DFT results

1. CoPdPtAu (P4mm): r2SCAN with spin–orbit coupling μ_orb of Pd (spins ∥ c) 0.036 μB, μ_orb of Pt (spins ∥ c) 0.088 μB, Pd orbital magnetic moment (spin quantization axis along a) 0.028 μB, Pt orbital magnetic moment (spin quantization axis along a) 0.104 μB
2. SrCr(AsO₄)₂ (C2/m): r2SCAN with spin–orbit coupling orbital moment μL of Cr for spins parallel to [1 −0.06 0.87] -0.042 μB, orbital moment μL of Cr for spins parallel to [−0.74 −0.05 1] -0.029 μB
3. Ag₂MnInSe₄ (I4̄): r2SCAN with spin–orbit coupling μ_orb of Mn (spins ∥ c) 0.017 μB, μ_orb of Se (spins ∥ c) 0.009 μB, Mn orbital magnetic moment (spin quantization axis along a) 0.021 μB, Se orbital magnetic moment (spin quantization axis along a) 0.010 μB
4. MnInF₆ (P1̄): r2SCAN with spin–orbit coupling orbital moment μL of Mn for spins parallel to [0.60 1 −0.11] -0.006 μB
5. FeRu₄Ir₄ (I4/mmm): r2SCAN with spin–orbit coupling μ_orb of Ir (spins ∥ c) 0.014 μB, Fe orbital magnetic moment (spin quantization axis along [110]) 0.099 μB, Ru orbital magnetic moment (spin quantization axis along [110]) 0.009 μB, Ir orbital magnetic moment (spin quantization axis along [110]) 0.010 μB
6. BaMnSe₂ (P2₁/c): r2SCAN with spin–orbit coupling orbital moment μL of Mn for spins parallel to [1 0 0.94] 0.017 μB, orbital moment μL of Mn for spins parallel to [−0.93 0 1] 0.015 μB
7. Sc₄CoRh₂Au (R3̄m): r2SCAN with spin–orbit coupling μ_orb of Rh (spins ∥ c) 0.016 μB, Rh orbital magnetic moment (spin quantization axis along a) 0.016 μB
8. Cr2ZrTe4 (C2/m): r2SCAN with spin–orbit coupling orbital moment μL of Cr for spins parallel to [1 0 0.57] 0.018 μB, orbital moment μL of Zr for spins parallel to [1 0 0.57] -0.035 μB, Cr orbital magnetic moment (spin quantization axis along b) 0.020 μB
9. Ca₅MnCl₁₂ (C2/m): r2SCAN with spin–orbit coupling Mn orbital magnetic moment (spin quantization axis along a) 0.004 μB, Mn orbital magnetic moment (spin quantization axis along b) 0.004 μB
10. VWP4 (Cm): r2SCAN with spin–orbit coupling orbital moment μL of V for spins parallel to [−0.15 0 1] 0.001 μB
11. ScMn₂Ge₂ (I4/mmm): r2SCAN with spin–orbit coupling orbital moment μL of Sc for spins parallel to [0 1 −0.88] -0.002 μB, orbital moment μL of Mn for spins parallel to [0 1 −0.88] 0.013 μB, Sc orbital magnetic moment (spin quantization axis along a) -0.002 μB, Mn orbital magnetic moment (spin quantization axis along a) 0.014 μB
12. ScFeGe (P4/nmm): r2SCAN with spin–orbit coupling μ_orb of Fe (spins ∥ c) 0.057 μB, Fe orbital magnetic moment (spin quantization axis along a) 0.059 μB
13. FeRh₆Al (C2/m): r2SCAN with spin–orbit coupling Fe orbital magnetic moment (spin quantization axis along b) 0.055 μB, orbital moment μL of Fe for spins parallel to [−0.08 0 1] 0.061 μB
14. MnPd₆In₅ (Cmmm): r2SCAN with spin–orbit coupling Mn orbital magnetic moment (spin quantization axis along a) 0.011 μB, Mn orbital magnetic moment (spin quantization axis along b) 0.012 μB
15. FePd₂Pt (P4/mmm): r2SCAN with spin–orbit coupling μ_orb of Fe (spins ∥ c) 0.083 μB, μ_orb of Pd (spins ∥ c) 0.028 μB, μ_orb of Pt (spins ∥ c) 0.113 μB, Fe orbital magnetic moment (spin quantization axis along a) 0.069 μB, Pd orbital magnetic moment (spin quantization axis along a) 0.017 μB, Pt orbital magnetic moment (spin quantization axis along a) 0.131 μB
16. FeZn2 (Cmcm): r2SCAN with spin–orbit coupling Fe orbital magnetic moment (spin quantization axis along b) 0.053 μB, Fe orbital magnetic moment (spin quantization axis along a) 0.057 μB